Calculated properties

Compound	Symmetry	System	Functional	Remark	Result
adsorbed C2H5 on the (10-11) surface of ruthenium	-	in-plane cell area 0.93 nm²	rev-vdW-DF2	at best metastable in rev-vdW-DF2; a forced packing, past saturation	φ (coverage 10.8 nm⁻²) 3.40 eV; adsorbate Bader charge, averaged over the adlayer, at 10.8 adsorbates/nm² -0.26 e
one W atom on free-standing graphene with a six-atom hole (one ring)	-	where it lands, in a periodic sheet of 66 atoms	r²SCAN+rVV10	-	E_vac − EF on the atom's side 4.89 eV
orthorhombic nickel monosilicide	No. 62	substrate-free layer, 1.11 nm thick, parallel to the (001) plane, 16-atomic-layer slab, Si-terminated on both sides, unrelaxed spacing of 0.59 Å to the subsurface Ni layer	PBEsol on rescaled r²SCAN geometries	this method missed its lab check on elements' work functions	work function 4.51 eV
atomic aluminum adsorbed as a layer on Cu(111)	-	in-plane cell area 0.9 nm²	rev-vdW-DF2	-	φ (coverage 1.1 nm⁻²) 4.66 eV; adsorbate Bader charge, averaged over the adlayer, at 1.1 adsorbates/nm² 0.80 e; φ (coverage 13.3 nm⁻²) 4.49 eV; adsorbate Bader charge, averaged over the adlayer, at 13.3 adsorbates/nm² 0.37 e; φ (coverage 15.5 nm⁻²) 4.29 eV; φ (coverage 17.7 nm⁻²) 4.07 eV
initially bare CoSi2(111), ending in a Si-Co-Si trilayer, after adsorbing 8.2 F per nm²	-	surface area of 1.10 nm² per cell	r²SCAN+rVV10	-	work function 6.94 eV; work function change upon surface modification 1.61 eV
adsorbed C6H6 on the (321) surface of molybdenum	-	in-plane cell area 1.67 nm²	rev-vdW-DF2	-	φ (coverage 0.6 nm⁻²) 4.10 eV; adsorbate Bader charge, averaged over the adlayer, at 0.6 adsorbates/nm² -1.07 e; φ (coverage 1.2 nm⁻²) 3.82 eV; adsorbate Bader charge, averaged over the adlayer, at 1.2 adsorbates/nm² -1.11 e; φ (coverage 1.8 nm⁻²) 3.59 eV; adsorbate Bader charge, averaged over the adlayer, at 1.8 adsorbates/nm² -1.15 e
tetragonal tantalum monophosphide	No. 109	isolated [100] nanowire with a diameter of 0.6 nm, made, 6-atom Ta3P3 repeat unit	RPBE on rescaled r²SCAN geometries	this method missed its lab check on elements' work functions	work function 3.93 eV
cubic scandium trialuminide	No. 221	substrate-free layer, 1.89 nm thick, parallel to the (111) plane, thickness of 8 atomic planes	PBEsol on rescaled r²SCAN geometries	this method missed its lab check on elements' work functions	work function 4.37 eV
bare NiAl(110) following nitrogen adsorption, 8.7 × 10¹⁴ cm⁻² N added	-	surface area of 0.92 nm² per cell	r²SCAN+rVV10	a rebuilt layer, which a real surface needn't reach; r2SCAN+rVV10's magnetism here may be an artefact; this coverage is unstable against its neighbours, or a lower structure was missed; this method missed its lab check on level shifts	work function 3.88 eV; work function change upon surface modification -1.00 eV
pseudomorphic Os on Rh(100)	-	2 monolayers	r²SCAN+rVV10	-	work function 5.24 eV; d_min(first layer–Rh_sub) 2.71 Å; Bader atomic charge averaged over the first layer 0.14 e; top-layer spin magnetic moment per atom (Hirshfeld, absolute value) 0.00 Bohr magnetons; εd − EF (top layer) -1.65 eV
SiH* adlayer on HfSi(210) (Si termination, b < c < a)	-	in-plane cell area 1.07 nm²	rev-vdW-DF2	-	φ (coverage 14.0 nm⁻²) 4.33 eV; adsorbate Bader charge, averaged over the adlayer, at 14.0 adsorbates/nm² -0.22 e; φ (coverage 15.0 nm⁻²) 4.20 eV; adsorbate Bader charge, averaged over the adlayer, at 15.0 adsorbates/nm² -0.22 e
cubic iridium	No. 225	substrate-free layer, 0.95 nm thick, parallel to the (110) plane, thickness of 7 atomic planes	PBEsol on rescaled r²SCAN geometries	this method missed its lab check on elements' work functions	work function 5.13 eV
adsorbed CO on the (110) surface of tungsten	-	in-plane cell area 1.14 nm²	rev-vdW-DF2	-	φ (coverage 7.0 nm⁻²) 6.15 eV; adsorbate Bader charge, averaged over the adlayer, at 7.0 adsorbates/nm² -0.61 e; φ (coverage 8.8 nm⁻²) 6.44 eV; adsorbate Bader charge, averaged over the adlayer, at 8.8 adsorbates/nm² -0.46 e; φ (coverage 10.5 nm⁻²) 6.69 eV; adsorbate Bader charge, averaged over the adlayer, at 10.5 adsorbates/nm² -0.40 e
adlayer of CN on the Si-terminated (10-12) surface of NbSi2	-	in-plane cell area 1.53 nm²	rev-vdW-DF2	the surface itself rearranges; at best metastable in rev-vdW-DF2; may be far too high, as forms that rebuild the surface were set aside	φ (coverage 13.0 nm⁻²) 7.81 eV; adsorbate Bader charge, averaged over the adlayer, at 13.0 adsorbates/nm² -1.52 e
W lattice-matched in-plane to an Ir(110) substrate	-	1 ML coverage	r²SCAN+rVV10	-	work function 4.31 eV; d_min(first layer–Ir_sub) 2.60 Å; Bader atomic charge averaged over the first layer 0.75 e; top-layer spin magnetic moment per atom (Hirshfeld, absolute value) 0.00 Bohr magnetons; εd − EF (top layer) -0.25 eV
atomic fluorine adsorbed as a layer on Rh(111)	-	in-plane cell area 1.01 nm²	rev-vdW-DF2	-	φ (coverage 13.9 nm⁻²) 8.38 eV; adsorbate Bader charge, averaged over the adlayer, at 13.9 adsorbates/nm² -0.49 e; φ (coverage 15.9 nm⁻²) 8.26 eV; adsorbate Bader charge, averaged over the adlayer, at 15.9 adsorbates/nm² -0.50 e
NO adlayer on Si-terminated C54-TiSi2(111)	-	in-plane cell area 1.36 nm²	rev-vdW-DF2	the surface itself rearranges; the program warned about an electronic state	φ (coverage 13.2 nm⁻²) 5.94 eV; adsorbate Bader charge, averaged over the adlayer, at 13.2 adsorbates/nm² -1.43 e
W lattice-matched in-plane to an Os(0001) substrate	-	1 ML coverage	r²SCAN+rVV10	-	work function 5.47 eV; d_min(first layer–Os_sub) 2.70 Å; Bader atomic charge averaged over the first layer 0.26 e; top-layer spin magnetic moment per atom (Hirshfeld, absolute value) 0.00 Bohr magnetons; εd − EF (top layer) 0.19 eV
initially clean Al(110) after adsorption of 2.2 Br atoms per nm²	-	surface area of 0.90 nm² per cell	r²SCAN+rVV10	this method missed its lab check on level shifts	work function 5.05 eV; work function change upon surface modification 0.88 eV
Au lattice-matched in-plane to an Zn(0001) substrate	-	3 ML	r²SCAN+rVV10	-	work function 5.34 eV; d_min(first layer–Zn_sub) 2.77 Å; Bader atomic charge averaged over the first layer -0.08 e; top-layer spin magnetic moment per atom (Hirshfeld, absolute value) 0.00 Bohr magnetons; εd − EF (top layer) -4.09 eV
cubic rhodium aluminide	No. 221	isolated [100] nanowire with a diameter of 1.84 nm, made, 60-atom Al30Rh30 repeat unit	PBEsol on rescaled r²SCAN geometries	this method missed its lab check on elements' work functions	work function 4.25 eV
atomic iodine adsorbed as a layer on Pt(111)	-	in-plane cell area 1.29 nm²	rev-vdW-DF2	-	φ (coverage 5.4 nm⁻²) 4.80 eV; adsorbate Bader charge, averaged over the adlayer, at 5.4 adsorbates/nm² 0.04 e; φ (coverage 6.2 nm⁻²) 4.89 eV; adsorbate Bader charge, averaged over the adlayer, at 6.2 adsorbates/nm² 0.03 e; φ (coverage 7.0 nm⁻²) 5.02 eV; adsorbate Bader charge, averaged over the adlayer, at 7.0 adsorbates/nm² 0.03 e
pseudomorphic hafnium on a bare TiC (100) surface	-	3 ML	r²SCAN+rVV10	-	work function 4.29 eV; d_min(first layer–C_sub) 2.27 Å; Bader atomic charge averaged over the first layer 0.30 e; top-layer spin magnetic moment per atom (Hirshfeld, absolute value) 0.56 Bohr magnetons; εd − EF (top layer) 1.78 eV
adlayer of NH2 on the Al-terminated (100) surface of RuAl	-	in-plane cell area 1.07 nm²	rev-vdW-DF2	the surface itself rearranges	φ (coverage 9.3 nm⁻²) 3.07 eV; adsorbate Bader charge, averaged over the adlayer, at 9.3 adsorbates/nm² -0.84 e; φ (coverage 11.2 nm⁻²) 3.13 eV; adsorbate Bader charge, averaged over the adlayer, at 11.2 adsorbates/nm² -0.84 e; φ (coverage 13.0 nm⁻²) 2.79 eV; adsorbate Bader charge, averaged over the adlayer, at 13.0 adsorbates/nm² -0.84 e